Simulation summary

With r²SCAN+rVV10, against HSE06's band edges, we obtain for interstitial H in Be1 Cd1 Te2 (I-42d, No. 122) an E_C − E_D of 1.79 eV, an energy of the defect's acceptor level (E_VBM = 0) of 0.94 eV, a depth of the defect's deepest level from the nearer band edge of 0.94 eV and a H⁺ interstitial formation energy at the valence band edge of 1.18 eV.

Calculations on a N atom occupying an O lattice site in B1 O4 Ta1 (I41/amd, No. 141) with r²SCAN, against HSE06's band edges yield an E_C − E_D of 4.01 eV, an energy of the defect's acceptor level (E_VBM = 0) of 2.21 eV and a depth of the deepest N level of 2.21 eV.

With r²SCAN+rVV10, against HSE06's band edges, we obtain for a Sn atom occupying a Bi lattice site in Bi2 Mg1 S4 (C2/m, No. 12) an E_C − E_D of 1.56 eV, an energy of the defect's acceptor level (E_VBM = 0) of 0.72 eV, a depth of the defect's deepest level from the nearer band edge of 0.72 eV, a photon energy ħω_max at the maximum of the defect emission band of 1.08 eV and a classical energy barrier to non-radiative capture at the defect of 0.54 eV.

With r²SCAN, against HSE06's band edges, we obtain for a vanadium atom occupying a Be lattice site in Be1 C1 N2 Si2 (Cm, No. 8) an E_C − E_D of 0.81 eV, an energy of the defect's acceptor level (E_VBM = 0) of 3.56 eV and a depth of the deepest V level of 0.87 eV.

With r²SCAN+rVV10, against HSE06's band edges, we obtain for interstitial H in Dy1 In1 S2 (R-3m, No. 166) (remark: 4f levels left out) an E_C − E_D of 1.09 eV, an energy of the defect's acceptor level (E_VBM = 0) of 0.42 eV and a depth of the defect's deepest level from the nearer band edge of 0.42 eV.

With r²SCAN+rVV10, against HSE06's band edges, we obtain for interstitial H in As2 Te3 (P21/c, No. 14) an E_C − E_D of 0.67 eV, an energy of the defect's acceptor level (E_VBM = 0) of 0.43 eV, a depth of the defect's deepest level from the nearer band edge of 0.43 eV and a H⁺ interstitial formation energy at the valence band edge of 1.00 eV.

Calculations on interstitial H in wurtzite GaAs with r²SCAN, against HSE06's band edges yield an E_C − E_D of 0.68 eV, an energy of the defect's acceptor level (E_VBM = 0) of 0.66 eV, a depth of the defect's deepest level from the nearer band edge of 0.66 eV and an E_f(H_i⁺) at the VBM referenced to H2(g) of 1.60 eV.

Calculations on interstitial H in Al6 In1 Sb7 (P63, No. 173) with r²SCAN+rVV10, against HSE06's band edges yield an E_C − E_D of 1.10 eV, an energy of the defect's acceptor level (E_VBM = 0) of 0.41 eV, a depth of the defect's deepest level from the nearer band edge of 0.41 eV and a H⁺ interstitial formation energy at the valence band edge of 1.47 eV.